Relaxed structures from a DFT study of these cases:
- an O vacancy with added S near the interface of amorphous ZrO2 on amorphous Al2O3
- an O vacancy near the interface of amorphous ZrO2 on amorphous Al2O3

They can include metastable forms and reference structures, such as a clean host or a free molecule. Learned potentials proposed many of the starting structures, and made any amorphous part.

A periodic cell (Al52O157SZr40, charge +4), relaxed in r2SCAN:
250
Lattice="11 0 0 0 11 0 0 0 23.5601" pbc="T T T"
Al 3.268 7.122 0.115
O 0.719 4.498 0.15
Zr 0.01 6.542 0.153
Zr 4.623 2.199 0.402
Zr 1.099 9.438 0.374
O 9.625 3.068 0.504
O 7.055 7.26 0.491
O 2.308 0.104 0.612
O 3.716 5.392 0.571
Zr 8.148 1.762 0.836
O 10.069 8.268 1.029
Zr 8.009 8.915 1.054
Zr 4.448 9.957 1.105
O 1.664 7.529 1.312
O 7.406 4.975 1.525
O 4.347 7.737 1.481
O 8.595 10.907 1.457
O 0.858 1.916 1.661
O 6.294 9.814 1.789
Zr 5.318 5.753 1.888
O 4.325 1.012 2.001
O 4.975 3.619 2.012
Zr 0.025 3.77 2.131
O 10.194 5.837 2.096
O 0.701 9.8 2.398
O 6.967 1.583 2.606
Zr 2.042 0.556 2.783
O 3.299 9.802 2.824
Zr 10.572 8.102 3.038
O 8.469 8.885 3.122
O 1.584 4.242 3.18
Zr 8.317 5.306 3.265
Zr 2.915 7.855 3.309
O 3.89 6.077 3.416
O 6.644 6.632 3.406
Zr 5.168 2.296 3.529
O 9.493 3.559 3.501
Zr 7.436 10.735 3.482
O 1.141 7.141 3.962
O 9.098 0.745 4.134
O 3.235 1.593 4.108
O 6.993 3.949 4.218
O 9.318 6.899 4.399
O 5.962 9.418 4.412
O 0.973 0.699 4.517
O 4.475 3.774 4.727
Zr 2.737 4.817 4.656
Zr 7.423 7.866 4.88
Zr 8.362 2.513 4.954
O 10.745 8.955 5.01
O 6.537 1.348 5.105
O 3.349 8.205 5.419
Zr 10.357 10.849 5.499
O 8.295 9.764 5.599
O 1.944 3.28 5.875
O 7.38 6.016 5.9
Zr 2.408 1.293 6.016
Zr 5.826 4.656 6.02
Zr 10.849 7.068 5.966
O 4.254 0.339 6.06
O 1.502 5.806 6.061
Zr 4.808 9.383 6.056
O 10.028 5.114 6.241
O 9.931 1.982 6.268
O 4.093 5.766 6.356
O 7.534 3.37 6.705
O 6.468 8.317 6.711
O 1.252 10.814 6.803
Zr 0.541 4.078 7.123
Zr 5.821 1.399 7.183
O 4.806 3.152 7.235
O 1.078 8.026 7.38
Zr 2.824 6.809 7.478
Zr 8.359 5.221 7.601
Zr 7.745 9.727 7.581
O 9.832 10.406 7.568
O 7.768 0.799 7.728
O 9.361 7.25 7.702
O 5.679 10.402 7.897
O 0.92 2.26 8.025
O 6.309 5.112 8.146
Zr 9.578 1.649 8.289
O 3.41 1.032 8.381
O 9.796 3.785 8.437
Zr 0.595 9.752 8.366
O 1.371 5.409 8.459
O 3.856 8.518 8.492
Zr 4.988 3.953 9.129
O 3.827 5.855 9.209
O 5.855 1.953 9.257
Zr 4.083 10.408 9.407
O 8.089 9.057 9.526
O 10.785 0.624 9.639
Zr 1.95 1.768 9.661
O 8.463 5.585 9.654
O 1.972 10.444 9.738
O 3.068 3.526 9.881
Zr 9.393 7.393 9.855
O 10.872 8.763 10.067
O 8.861 2.201 10.21
O 1.988 7.414 10.258
Zr 1.932 5.278 10.381
Zr 3.995 7.45 10.505
O 0.685 3.639 10.561
Zr 9.552 4.084 10.623
O 5.817 10.436 10.663
O 10.669 6.022 11.034
O 5.745 3.657 11.069
O 3.826 1.157 11.158
Zr 5.829 1.487 11.174
O 3.533 9.248 11.219
Zr 7.446 9.57 11.41
Zr 10.101 0.951 11.54
Zr 1.422 9.108 11.464
O 1.313 1.441 11.693
O 8.457 7.738 11.686
O 5.593 7.545 11.899
O 7.985 0.473 11.953
O 3.275 6.117 11.98
O 8.336 4.423 12.246
Al 0.968 3.167 12.315
O 10.832 10.158 12.318
O 10.25 2.787 12.379
Al 6.682 3.953 12.503
Al 2.842 1.185 12.732
S 6.046 6.305 12.759
Al 10.903 6.278 12.782
O 0.965 4.862 13.048
O 1.119 7.565 12.982
O 6.49 2.248 13.071
O 2.107 10.503 13.29
O 2.377 2.877 13.405
Al 7.981 7.431 13.41
O 7.428 9.165 13.395
Al 2.674 6.788 13.561
O 4.314 0.66 13.749
Al 8.08 1.417 13.678
O 9.38 6.298 13.751
O 9.766 0.764 13.871
Al 0.326 10.728 14.047
O 6.854 4.665 14.147
O 4.985 6.177 14.121
O 3.56 8.252 14.143
Al 8.655 4.611 14.243
Al 3.544 10.058 14.336
O 8.694 2.868 14.563
Al 1.726 4.096 14.732
O 7.056 0.516 14.798
Al 5.505 1.433 14.819
O 0.884 1.257 14.989
Al 7.021 9.765 15.004
Al 10.297 2.189 15.072
O 2.427 5.796 15.094
O 6.989 7.444 15.084
Al 5.034 7.776 15.136
O 10.924 3.974 15.299
Al 5.632 4.786 15.356
O 5.264 9.567 15.352
O 10.907 9.71 15.415
O 5.213 3.082 15.493
O 3.012 10.751 15.873
O 8.566 5.275 16.015
O 8.362 9.275 16.016
O 2.414 3.165 16.113
Al 2.192 1.329 16.186
Al 8.348 7.448 16.298
O 10.112 7.158 16.436
O 9.769 1.315 16.542
Al 10.363 5.249 16.583
Al 9.479 10.521 16.616
O 5.239 0.935 16.689
O 4.506 7.292 16.729
Al 0.2 8.532 16.703
Al 2.43 6.271 16.912
O 5.989 4.971 17.085
Al 4.373 10.398 17.065
Al 5.563 2.573 17.232
O 1.785 7.944 17.297
O 0.882 5.505 17.419
O 7.317 2.889 17.478
Al 7.79 4.689 17.54
Al 8.6 1.735 17.77
O 7.443 7.203 17.78
O 10.494 9.761 17.845
O 8.102 0.064 17.851
O 2.574 1.522 17.885
Al 2.623 3.377 17.912
O 3.319 5.168 17.986
Al 5.7 7.704 17.999
O 9.709 4.425 18.102
O 5.67 9.495 18.05
O 3.109 10.099 18.361
O 4.497 3.147 18.532
Al 4.988 5.014 18.648
Al 2.24 8.682 18.87
Al 7.045 10.223 18.948
O 1.254 3.554 19.077
Al 0.265 5.053 19.159
O 7.7 5.11 19.277
O 5.364 6.646 19.347
Al 2.716 0.522 19.449
O 9.157 2.125 19.356
Al 8.062 6.945 19.534
Al 10.774 10.401 19.472
O 0.904 0.682 19.73
O 9.791 6.895 19.682
Al 8.901 3.878 19.842
O 7.686 8.821 19.759
O 0.787 9.011 19.847
O 1.207 6.266 20.099
O 6.71 0.458 20.246
O 3.127 7.927 20.157
O 2.795 2.03 20.437
Al 1.035 2.361 20.386
O 5.359 4.457 20.407
Al 4.012 3.235 20.599
Al 0.089 7.568 20.594
O 9.476 10.808 20.567
Al 8.286 1.309 20.736
O 10.382 4.251 20.732
O 3.748 10.64 20.765
Al 2.73 6.322 21.019
O 7.923 3.089 21.142
Al 5.705 6.082 21.196
O 7.288 6.918 21.235
O 3.005 4.531 21.353
Al 3.969 8.885 21.418
Al 5.286 0.272 21.45
Al 7.244 8.661 21.461
O 5.1 2.229 21.603
O 5.673 9.369 21.685
Al 6.421 3.44 21.897
O 4.325 6.951 21.966
O 0.457 2.394 22.092
O 0.099 8.08 22.306
Al 9.523 10.617 22.321
O 8.428 0.976 22.503
Al 10.347 3.831 22.548
O 6.32 5.05 22.604
O 8.413 9.278 22.606
O 1.937 6.343 22.657
O 9.395 5.488 22.923
Al 2.479 4.529 23.112
O 3.109 8.909 23.072
O 0.055 10.953 23.079
O 5.056 0.306 23.232
O 2.753 2.748 23.426
Al 1.258 1.496 23.486
O 6.575 2.672 23.544
Al 7.709 5.734 23.456

A periodic cell (Al52O157SZr40, charge +3, net moment 1 μB), relaxed in r2SCAN:
250
Lattice="11 0 0 0 11 0 0 0 23.5601" pbc="T T T"
O 0.706 4.505 0.147
Al 3.262 7.128 0.11
Zr 0.003 6.555 0.151
Zr 4.615 2.214 0.404
Zr 1.104 9.453 0.384
O 9.617 3.078 0.513
O 7.049 7.271 0.488
O 2.309 0.125 0.601
O 3.708 5.398 0.57
Zr 8.142 1.769 0.839
O 10.073 8.28 1.038
Zr 8.013 8.922 1.074
Zr 4.463 9.962 1.09
O 1.651 7.541 1.3
O 7.413 4.989 1.523
O 4.355 7.748 1.461
O 8.599 10.916 1.456
O 0.857 1.924 1.666
O 6.298 9.82 1.804
Zr 5.326 5.768 1.876
O 4.329 1.035 1.997
O 4.989 3.635 2.003
Zr 0.032 3.783 2.139
O 10.2 5.847 2.099
O 0.72 9.812 2.403
O 6.971 1.585 2.61
Zr 2.074 0.574 2.777
O 3.308 9.824 2.782
Zr 10.6 8.087 3.042
O 8.484 8.902 3.131
O 1.597 4.251 3.179
Zr 8.317 5.318 3.273
Zr 2.936 7.879 3.301
O 3.909 6.091 3.396
O 6.654 6.646 3.401
Zr 5.193 2.329 3.539
O 9.503 3.573 3.51
Zr 7.441 10.746 3.505
O 1.171 7.11 3.946
O 3.286 1.585 4.119
O 9.109 0.752 4.173
O 7.001 3.947 4.218
O 9.339 6.914 4.398
O 1.011 0.72 4.515
O 6.005 9.453 4.457
O 4.479 3.822 4.718
Zr 2.739 4.877 4.652
Zr 7.435 7.885 4.885
Zr 8.39 2.53 4.984
O 10.808 8.958 4.996
O 6.551 1.377 5.122
O 3.378 8.248 5.301
Zr 10.41 10.843 5.495
O 8.371 9.74 5.605
O 1.964 3.3 5.831
O 7.409 6.019 5.885
Zr 2.444 1.314 6.011
Zr 5.837 4.68 6.024
Zr 10.864 7.072 5.984
O 4.276 0.333 6.11
O 1.522 5.823 6.09
Zr 4.797 9.365 6.127
O 10.054 5.108 6.232
O 10.014 2.038 6.27
O 4.114 5.812 6.394
O 7.571 3.399 6.709
O 6.513 8.322 6.725
O 1.335 10.809 6.796
Zr 0.573 4.061 7.102
Zr 5.853 1.406 7.216
O 4.821 3.16 7.222
O 1.083 8.029 7.395
Zr 8.396 5.239 7.604
Zr 2.833 6.831 7.557
Zr 7.804 9.74 7.563
O 9.915 10.431 7.554
O 7.84 0.822 7.682
O 9.412 7.24 7.688
O 5.775 10.413 7.915
O 1.043 2.259 8.018
O 6.349 5.134 8.136
O 3.816 8.635 8.174
Zr 9.646 1.644 8.278
O 9.847 3.795 8.442
Zr 0.683 9.781 8.386
O 3.546 1 8.481
O 1.405 5.391 8.47
Zr 5.02 3.986 9.115
O 5.976 2.065 9.249
O 3.911 5.902 9.275
Zr 4.139 10.285 9.391
O 8.26 9.11 9.484
O 10.871 0.618 9.625
Zr 2.037 1.746 9.695
O 8.526 5.617 9.668
O 3.092 3.543 9.846
O 2.058 10.416 9.799
Zr 9.502 7.41 9.868
O 0.005 8.735 10.064
O 8.932 2.188 10.179
O 2.114 7.383 10.232
Zr 1.929 5.259 10.381
O 0.713 3.612 10.578
Zr 9.588 4.074 10.619
O 5.877 10.515 10.607
Zr 4.086 7.252 10.792
O 10.744 6.001 11.046
O 6.228 7.721 10.956
O 5.67 3.741 11.089
O 3.837 1.211 11.222
Zr 5.817 1.519 11.15
O 3.67 9.139 11.232
Zr 7.536 9.618 11.321
Zr 10.15 0.939 11.533
Zr 1.496 9.047 11.522
O 1.335 1.437 11.716
O 8.774 7.924 11.739
O 8.049 0.493 11.934
O 3.25 5.989 12.092
S 6.309 6.6 12.116
O 8.315 4.416 12.214
Al 0.967 3.149 12.345
O 10.886 10.152 12.315
O 10.241 2.775 12.37
Al 6.654 3.956 12.489
Al 2.854 1.188 12.783
Al 10.944 6.272 12.82
O 6.522 2.25 12.991
O 1.21 7.515 12.986
O 0.901 4.799 13.107
O 7.301 9.168 13.294
O 2.132 10.483 13.301
Al 8.038 7.497 13.356
O 2.353 2.858 13.462
Al 8.063 1.419 13.639
O 9.361 6.285 13.736
O 4.317 0.64 13.788
Al 2.826 6.649 13.759
O 9.758 0.768 13.865
O 6.721 4.798 14.031
O 3.621 8.243 14.083
Al 0.321 10.718 14.057
Al 8.529 4.648 14.223
Al 3.567 10.026 14.357
O 8.639 2.894 14.53
O 4.505 5.998 14.574
O 7.043 0.496 14.767
Al 1.627 4.08 14.786
Al 5.478 1.354 14.909
Al 6.957 9.731 14.933
O 0.853 1.236 15.018
O 6.946 7.391 14.966
Al 10.243 2.181 15.074
O 2.068 5.828 15.209
Al 4.988 7.643 15.178
Al 5.494 4.764 15.302
O 10.87 3.915 15.383
O 5.242 9.538 15.385
O 10.853 9.681 15.398
O 5.249 3.021 15.482
O 8.298 9.239 15.949
O 2.994 10.728 15.884
O 8.472 5.267 16.003
O 2.394 3.16 16.139
Al 2.174 1.309 16.198
Al 8.262 7.395 16.251
O 10.03 7.128 16.427
O 9.693 1.291 16.518
Al 10.278 5.212 16.605
Al 9.399 10.495 16.589
O 5.199 0.911 16.735
Al 0.116 8.504 16.696
O 4.449 7.471 16.848
Al 2.257 6.241 16.974
O 5.91 4.928 17.075
Al 4.361 10.328 17.072
Al 5.512 2.579 17.243
O 1.687 7.929 17.319
O 7.261 2.859 17.526
Al 7.7 4.661 17.534
O 0.743 5.497 17.524
O 8.066 0.041 17.848
Al 8.564 1.718 17.778
O 7.386 7.22 17.765
O 10.419 9.745 17.829
O 2.516 1.511 17.902
Al 2.564 3.364 17.939
O 3.235 5.183 18.011
O 9.595 4.36 18.089
Al 5.666 7.759 18.063
O 5.646 9.538 18.141
O 3.069 10.083 18.365
O 4.426 3.153 18.541
Al 4.925 5.037 18.632
Al 2.2 8.669 18.863
Al 7.04 10.226 18.985
O 1.19 3.541 19.108
Al 0.184 5.047 19.22
O 7.641 5.116 19.271
Al 2.69 0.502 19.45
O 9.143 2.092 19.364
O 5.338 6.649 19.375
Al 8.032 6.931 19.521
Al 10.73 10.385 19.453
O 0.875 0.649 19.745
O 9.766 6.848 19.671
Al 8.837 3.858 19.815
O 7.676 8.803 19.775
O 0.736 8.992 19.829
O 1.165 6.248 20.142
O 3.084 7.924 20.162
O 6.703 0.453 20.277
O 2.764 2.014 20.442
Al 1.006 2.326 20.391
O 5.325 4.453 20.403
Al 3.979 3.231 20.588
Al 0.049 7.559 20.593
O 9.448 10.785 20.569
Al 8.272 1.302 20.749
O 10.299 4.252 20.736
O 3.735 10.633 20.766
Al 2.704 6.319 21.023
O 7.866 3.072 21.113
Al 5.685 6.076 21.189
O 7.277 6.904 21.247
O 2.98 4.529 21.355
Al 3.951 8.878 21.413
Al 5.268 0.271 21.453
Al 7.23 8.646 21.481
O 5.064 2.23 21.603
O 5.656 9.359 21.692
Al 6.383 3.442 21.886
O 4.307 6.952 21.963
O 0.435 2.403 22.093
O 0.065 8.081 22.299
Al 9.519 10.61 22.325
O 8.449 0.989 22.509
Al 10.325 3.841 22.552
O 6.298 5.048 22.607
O 8.395 9.284 22.619
O 1.927 6.35 22.665
O 9.383 5.497 22.929
Al 2.467 4.536 23.115
O 3.098 8.916 23.068
O 0.054 10.955 23.075
O 5.066 0.318 23.232
O 2.739 2.758 23.431
Al 7.695 5.744 23.445
Al 1.248 1.508 23.487
O 6.57 2.669 23.531

A periodic cell (Al52O157SZr40), relaxed in r2SCAN:
250
Lattice="11 0 0 0 11 0 0 0 23.5601" pbc="T T T"
Al 3.279 7.123 0.049
O 0.707 4.497 0.128
Zr 0.023 6.541 0.151
Zr 4.613 2.258 0.419
Zr 1.103 9.442 0.366
O 9.607 3.084 0.504
O 3.722 5.39 0.514
O 7.095 7.226 0.546
O 2.301 0.131 0.569
Zr 8.116 1.794 0.834
Zr 4.459 9.979 1.012
O 10.094 8.26 1.052
Zr 8.041 8.897 1.066
O 1.689 7.524 1.218
O 4.374 7.759 1.381
O 8.581 10.936 1.441
O 7.435 4.936 1.598
O 0.835 1.919 1.653
O 6.296 9.804 1.725
Zr 5.328 5.776 1.863
O 4.335 1.068 1.984
O 4.984 3.665 2
O 10.218 5.838 2.103
Zr 10.984 3.787 2.155
O 0.776 9.738 2.394
O 6.94 1.617 2.592
O 3.339 9.86 2.691
Zr 2.052 0.567 2.759
O 1.601 4.281 3.065
Zr 10.618 7.991 3.07
O 8.461 8.912 3.12
Zr 2.93 7.904 3.18
O 3.898 6.117 3.329
Zr 8.246 5.284 3.414
O 6.61 6.642 3.382
Zr 7.361 10.761 3.409
Zr 5.134 2.381 3.585
O 9.463 3.539 3.562
O 1.236 6.991 3.834
O 3.221 1.624 4.079
O 8.99 0.653 4.274
O 6.921 3.899 4.257
O 9.336 6.9 4.393
O 6.032 9.542 4.446
O 0.933 0.69 4.464
Zr 2.619 5.005 4.599
O 4.37 3.904 4.695
Zr 7.4 7.903 4.877
Zr 8.326 2.468 5.046
O 10.889 8.898 4.966
O 6.423 1.427 5.133
O 3.347 8.354 5.099
Zr 10.368 10.758 5.549
O 1.787 3.382 5.645
O 8.478 9.503 5.71
O 7.45 5.954 5.775
Zr 2.287 1.384 5.959
Zr 5.74 4.755 6.027
O 4.102 0.367 6.134
O 1.488 5.903 6.143
Zr 10.771 7.101 6.108
Zr 4.687 9.399 6.097
O 10.016 1.939 6.301
O 10.077 5.099 6.275
O 4.076 5.929 6.362
O 6.407 8.268 6.647
O 7.661 3.378 6.756
O 1.238 10.837 6.772
O 4.795 3.247 7.209
Zr 0.634 4.068 7.177
Zr 5.698 1.386 7.29
O 0.983 8.061 7.48
O 7.734 0.741 7.58
Zr 8.417 5.185 7.598
Zr 2.772 6.871 7.631
Zr 7.723 9.636 7.586
O 9.859 10.404 7.603
O 9.35 7.221 7.686
O 5.736 10.352 7.833
O 1.473 2.29 7.916
O 3.623 8.748 7.924
O 6.356 5.221 8.051
Zr 9.45 1.601 8.263
O 9.936 3.7 8.441
O 1.404 5.412 8.521
Zr 0.691 9.87 8.454
O 3.864 0.983 8.63
Zr 5.077 4.079 9.125
O 6.109 2.224 9.156
O 3.915 5.952 9.268
Zr 4.254 10.122 9.442
O 8.244 9.05 9.485
O 10.804 0.691 9.576
O 8.603 5.557 9.643
Zr 2.295 1.77 9.725
O 5.586 8.386 9.843
O 2.138 10.466 9.782
O 3.178 3.619 9.895
Zr 9.553 7.397 9.918
O 8.757 2.224 10.134
O 0.021 8.779 10.096
O 2.163 7.419 10.241
Zr 1.971 5.298 10.467
O 5.982 10.726 10.538
O 0.744 3.646 10.595
Zr 9.599 4.014 10.654
Zr 4.196 7.287 10.815
O 5.815 3.817 11.022
Zr 6.098 1.645 11.083
O 10.764 6.021 11.079
Zr 7.017 9.081 11.112
O 4.023 1.384 11.29
O 3.637 9.171 11.36
Zr 10.029 0.799 11.504
Zr 1.537 9.031 11.581
O 1.461 1.423 11.652
O 8.743 7.896 11.695
O 8.008 0.666 11.991
O 3.201 5.923 12.121
S 6.201 6.618 12.105
O 10.26 2.619 12.289
Al 0.973 3.076 12.317
O 8.38 4.376 12.294
O 10.947 10.17 12.35
Al 6.625 4.294 12.483
Al 2.939 1.204 12.741
Al 10.913 6.26 12.857
O 1.2 7.497 13.002
O 6.438 2.425 13.055
O 0.787 4.726 13.137
O 7.227 9.198 13.216
Al 7.92 7.473 13.301
O 2.175 10.5 13.371
O 2.351 2.855 13.474
Al 8.137 1.448 13.631
O 4.355 0.644 13.778
O 9.317 6.321 13.756
Al 2.867 6.619 13.766
O 9.781 0.724 13.947
O 3.627 8.227 14.127
Al 0.373 10.739 14.079
O 6.751 4.687 14.211
Al 8.539 4.628 14.252
Al 5.607 1.64 14.442
Al 3.643 10.043 14.403
O 8.717 2.88 14.553
O 4.474 5.911 14.643
O 7.011 0.59 14.757
Al 1.606 4.086 14.771
Al 6.943 9.806 14.848
O 6.937 7.376 14.964
O 0.89 1.249 15.063
Al 10.282 2.162 15.129
Al 5.021 7.593 15.149
O 2.026 5.84 15.19
Al 5.463 4.685 15.379
O 5.27 9.526 15.41
O 10.904 9.692 15.421
O 10.895 3.895 15.455
O 5.211 2.888 15.63
O 8.293 9.278 15.875
O 3.136 10.838 15.921
O 8.525 5.255 16.039
O 2.43 3.212 16.133
Al 2.244 1.367 16.189
Al 8.269 7.426 16.205
O 10.033 7.148 16.439
O 9.733 1.287 16.572
Al 10.309 5.228 16.623
Al 9.413 10.491 16.572
Al 0.13 8.505 16.699
O 4.394 7.394 16.813
Al 2.327 6.271 16.941
O 5.922 4.951 17.109
Al 4.392 10.331 17.167
O 1.695 7.938 17.322
Al 5.547 2.432 17.37
O 5.344 0.758 17.467
Al 7.703 4.69 17.54
O 0.791 5.521 17.518
O 7.291 2.885 17.558
O 7.393 7.215 17.734
O 8.084 0.028 17.84
Al 8.566 1.706 17.789
O 10.411 9.729 17.836
O 2.519 1.567 17.904
Al 2.565 3.409 17.931
O 3.248 5.191 18.024
Al 5.639 7.653 18.01
O 9.656 4.402 18.143
O 5.581 9.379 18.194
O 3.006 10.092 18.363
O 4.431 3.184 18.6
Al 4.936 5.006 18.65
Al 2.176 8.674 18.867
Al 6.928 10.274 18.898
O 1.208 3.555 19.122
Al 0.203 5.051 19.2
O 7.664 5.147 19.276
Al 2.701 0.525 19.42
O 9.157 2.104 19.368
O 5.324 6.612 19.371
Al 10.721 10.395 19.447
Al 8.032 6.995 19.493
O 0.876 0.659 19.718
O 9.755 6.91 19.682
O 7.681 8.886 19.724
Al 8.856 3.881 19.815
O 0.733 9.011 19.854
O 1.161 6.268 20.124
O 3.089 7.929 20.144
O 6.71 0.458 20.278
Al 1.011 2.323 20.384
O 2.763 2.004 20.464
O 5.369 4.452 20.451
Al 3.992 3.22 20.56
Al 0.048 7.573 20.601
O 9.47 10.816 20.59
Al 8.272 1.308 20.74
O 10.313 4.274 20.749
O 3.759 10.644 20.732
Al 2.716 6.316 20.983
O 7.877 3.086 21.108
Al 5.722 6.097 21.191
O 7.264 6.979 21.193
O 2.989 4.527 21.314
Al 5.272 0.308 21.437
Al 7.241 8.717 21.417
Al 3.965 8.897 21.374
O 5.078 2.238 21.581
O 5.658 9.383 21.717
Al 6.383 3.478 21.858
O 4.319 6.957 21.937
O 0.425 2.393 22.083
O 0.074 8.078 22.309
Al 9.505 10.634 22.337
O 8.423 1.002 22.508
Al 10.331 3.843 22.547
O 6.361 5.084 22.615
O 1.933 6.335 22.618
O 8.399 9.289 22.609
O 9.39 5.492 22.941
O 3.092 8.927 23.015
Al 2.466 4.535 23.082
O 0.034 10.957 23.094
O 5.069 0.369 23.213
O 2.732 2.762 23.413
Al 1.244 1.514 23.483
O 6.564 2.709 23.514
Al 7.736 5.688 23.545
